Calculated properties

beta-Ga2O3 (C2/m), Be_Ga-Fe_Ga complex, charge -1, spin 5/2, on the Ga site with 4 O at a mean 1.84 Å and the Ga site with 6 O at a mean 2.00 Å, about C1 symmetry, nucleus: O with 2 Ga at 1.84 to 1.94 Å and 1 Fe at 1.94 Å, 1.94 Å from the atom with the most spin by HSE06 -> Np↑ − Np↓ in the atom's PAW sphere 0.111 electrons
monoclinic HfO2, Lu_Hf-Y_Hf complex, charge -1, spin 1/2, about C1 symmetry, nucleus: O with 2 Hf at 1.99 to 2.11 Å and 1 Y at 2.17 Å, 2.92 Å from the atom with the most spin by HSE06 (remark: this charge is never the stable one) -> Np↑ − Np↓ in the atom's PAW sphere 0.023 electrons
m-ZrO2, point defect Co_Zr, charge +2, spin 5/2, about C1 symmetry, nucleus: O with 1 Co at 2.08 Å and 3 Zr at 2.11 to 2.23 Å, 2.08 Å from the atom with the most spin by HSE06 (remark: a lower, rearranged state exists; the ground state is unsure) -> Np↑ − Np↓ in the atom's PAW sphere 0.086 electrons
α-Al2O3 (R-3c), point defect Ca_Al, charge 0, spin 1/2, about C1 symmetry, nucleus: O with 4 Al at 1.87 to 2.15 Å and 1 O at 2.12 Å, 2.12 Å from the atom with the most spin by HSE06 -> Np↑ − Np↓ in the atom's PAW sphere 0.392 electrons